crystal	symmetry	expt.	functional	superconducting critical temperature Tc (anisotropic Migdal–Eliashberg) [K]
AgLi2Pb	No. 216	-	anisotropic Eliashberg theory in PBEsol	0.3
C6Ca	No. 191	C6Ca (R-3m): superconducting temperature 11.5 K (highest reported value)	anisotropic Eliashberg theory in PBEsol	15.7
InPb	I41/amd	InPb (phase not stated): superconducting temperature 6.65 K	anisotropic Eliashberg theory in PBEsol	4.3
LaS2Sc	No. 166	-	anisotropic Eliashberg theory in PBEsol	0.1
anatase IrO2	I41/amd	-	anisotropic Eliashberg theory in PBEsol	0.6
Ga2SiSr	No. 63	-	anisotropic Eliashberg theory in PBEsol	0.3
B2CaZn	No. 160	-	anisotropic Eliashberg theory in PBEsol	26.6
PdSbSe	No. 198	PdSbSe (pyrite type, Pa-3): superconducting temperature 1 K	anisotropic Eliashberg theory in PBEsol	0.2
LaIrAs	I41md	superconducting temperature 3.1 K	anisotropic Eliashberg theory in PBEsol	4.6
Al2LuSc	No. 225	-	anisotropic Eliashberg theory in PBEsol	0.0
Bi2CoHf6	No. 189	-	anisotropic Eliashberg theory in PBEsol	0.5
Ac2Cu	P-3m1	-	anisotropic Eliashberg theory in PBEsol	3.5
CoNiSi4	No. 123	-	anisotropic Eliashberg theory in PBEsol	0.0
AsCu2	No. 129	-	anisotropic Eliashberg theory in PBEsol	0.3
NaSnTl2	No. 139	-	anisotropic Eliashberg theory in PBEsol	2.5
La3Th2	No. 166	-	anisotropic Eliashberg theory in PBEsol	8.8
BaRaSb	No. 139	-	anisotropic Eliashberg theory in PBEsol	2.0
BCaNRh	No. 129	-	anisotropic Eliashberg theory in PBEsol	1.7
SrAl2	Imma	-	anisotropic Eliashberg theory in PBEsol	0.0
Laves phase Ir3Mg2Si	-	-	anisotropic Eliashberg theory in PBEsol	9.3
TiNb3CuGe	C2	-	anisotropic Eliashberg theory in PBEsol	0.4
GaGeSr6	No. 174	-	anisotropic Eliashberg theory in PBEsol	0.0
BaNF	C2/m	-	anisotropic Eliashberg theory in PBEsol	0.0
Heusler Cu2InSc	No. 225	-	anisotropic Eliashberg theory in PBEsol	0.0
Ba2HPdRh3	No. 160	-	anisotropic Eliashberg theory in PBEsol	0.3
MgPb2TlY2	No. 71	-	anisotropic Eliashberg theory in PBEsol	0.2
Sn2Zr	No. 70	-	anisotropic Eliashberg theory in PBEsol	0.0
La3Sb	No. 221	-	anisotropic Eliashberg theory in PBEsol	4.5
hexagonal BOs	-	-	anisotropic Eliashberg theory in PBEsol	0.1
SnTeTh2	No. 166	-	anisotropic Eliashberg theory in PBEsol	0.0
RhRuZr2	No. 225	-	anisotropic Eliashberg theory in PBEsol	3.6
Pd2AuH2	I4/mmm	-	anisotropic Eliashberg theory in PBEsol	15.6